Computed values

yttrium indium nitride Y₉In₃N₂ [P-3m1], Fe-for-In substitution (site 2 of 2), substituted fraction x = 1/6 / SCAN+rVV10 (remark: doubtful: the run may have ended in a false, metastable or unconverged electronic or spin state) / density of states N(E) averaged over approximately EF ± 0.4 eV 0.656 states/eV per atom / spin polarisation near the Fermi level -5.47 % / M_tot per cell 2.275 Bohr magnetons
Hf₃SnSe₆Te₂ [Cm], sheet, 2-layer-thick film / BEEF-vdW (remark: doubtful) / workfunction 5.6 eV
titanium bromide TiBr₂ [C2/m], sheet, 2-layer-thick film / rev-vdW-DF2 / ionization potential (IP) 4.5 eV
intermetallic BaPtSn₃ [I4mm] / r²SCAN / density of states N(E) averaged over approximately EF ± 0.4 eV 0.325 states/eV per atom
HfZr2Zn3 [P4/mmm], (101) surface, 12.4 Å film / r2SCAN+rVV10 / surface energy γ 2.3 J/m²
Sb₆TeO₁₂ [R-3] / SOGGA11 (remark: doubtful: it includes the strain energy of another functional's geometry) / E_f -0.8 eV/atom
indium gallium antimonide In₂Ga₃Sb₅ [F222], S-for-Sb substitution (next to 4 Ga and 2 Sb), substituted fraction x = 1/15 / PET-OMat-S (machine-learned potential) / energy of substitution -0.3 eV
lead oxide PbO [Pnma], sheet, 4-layer-thick film / vdW-DF (remark: doubtful) / harmonic mean of the directional hole effective masses 0.993 m_0
AgC₄N₃ [Ima2], sheet, 1 monolayer / rVV10 / CBM depth below vacuum 2.6 eV
sodium mercury selenide NaHgSe [C2/m], neutral Na on the Hg site, 24-atom supercell, elemental reference states / HSE06 / E_f 0.1 eV
YbHg3 [P63/mmc], (10-10) surface, 11.2 Å film / PBEsol / surface energy γ 0.6 J/m²
rubidium gallium chromium oxide RbGaCr₂O₈ [C2/m], K-for-Rb substitution, substituted fraction x = 1/4 / HSE06 / calculated widest DOS gap near the Fermi level EF 3.759 eV / calculated highest occupied to lowest unoccupied eigenvalue gap 3.759 eV
intermetallic Y₃Al [Pm-3m], (111) slab, t_film = 8.2 Å / r²SCAN / density of states N(E) averaged over approximately EF ± 0.2 eV 1.145 states/eV per atom
intermetallic Au₅CuSn₆ [P-31m], (11-20) slab, t_film = 3.7 Å / r²SCAN / surface energy γ 0.5 J/m²
intermetallic SrCa₃Cu₄ [P3m1], Ni-for-Cu substitution (site 2 of 4), substituted fraction x = 1/16 / r²SCAN / energy of substitution 0.0 eV
lanthanum zinc germanide La₂Zn₆Ge₃ [P-62m] / r2SCAN+SOC / density of states N(E) averaged over approximately EF ± 0.4 eV 0.151 states/eV per atom
HfTiIr₂Ni₄Ge₄ [I4mm] / PBEsol / mean atomic volume 14 A^3/atom
Ru5Ni [R32] / PBEsol / E_f 0.1 eV/atom
TaCoNiAl [F-43m], (110) surface, 4.2 Å film / PBEsol / workfunction 4.6 eV
rubidium manganese bromide Rb₃Mn₂Br₇ [I4/mmm], neutral Rb-site vacancy (12-fold site), 24-atom supercell, elemental reference states / PET-OMat-S (machine-learned potential) (remark: not the ground state) / E_f 3.4 eV
cinnabar (HgS) [P3₂21], W-for-Hg substitution, substituted fraction x = 1/12 / r2SCAN+rVV10 / calculated widest DOS gap near the Fermi level EF 0.324 eV / calculated highest occupied to lowest unoccupied eigenvalue gap 0.000 eV [experiment: undoped HgS (P3121): band gap = 2.1 eV (red form)]
Ti₂FeIr₂PdZnGa [I2₁2₁2₁] / MACE-MPA-0 (machine-learned potential) / polycrystalline shear modulus in the Voigt-Reuss-Hill approximation 52.52 GPa / E_Hill 143.9 GPa / frequency of the highest optical mode at Γ in the computed cell 264.6 cm-1 / energy relative to the composition-weighted average of Ti₂FeIr₂PdZn₂ and Ti₂FeIr₂PdGa₂ in their P-4m2 forms -5.172 meV atom⁻¹ / Voigt-Reuss-Hill Poisson ratio ν_VRH 0.370 / polycrystalline P-wave velocity 4.721 km s⁻¹
In2AsBi [I-42d] / SevenNet-l3i5 (machine-learned potential) / frequency of the lowest Γ-point optical mode (negative values denote imaginary frequencies) 27.99 cm-1
HfPt4S2Se8 [P-3m1], neutral S vacancy, 45-atom cell, from the pure elements / r2SCAN+rVV10 (remark: doubtful: it includes the strain energy of another functional's geometry) / E_f 2.2 eV